SnRbCsF$_{6}$ (space group P3m1), under biaxial strain of +1% in the (10$\bar{1}$0) plane
functional: PET-MAD-S 1.6 (machine-learned potential)
energy relative to the unstrained cell: 0.456 meV/atom
mean in-plane stress, positive in tension: 0.431 GPa

Se (space group P3121), -1.2% biaxial strain in the (0001) plane
functional: revPBE+D3(BJ)
energy relative to the unstrained cell: 0.875 meV/atom
mean in-plane stress, positive in tension: -0.539 GPa

CdSb (space group Pbca), +0.75% biaxial strain in the (001) plane
functional: DFT-LDA
energy relative to the unstrained cell: 0.740 meV/atom
mean in-plane stress, positive in tension: 0.677 GPa

calcite-type VBO3 (space group R-3c), +1.2% biaxial strain in the (0001) plane
functional: PET-OMat-S (machine-learned potential)
energy relative to the unstrained cell: 3.291 meV/atom
mean in-plane stress, positive in tension: 4.689 GPa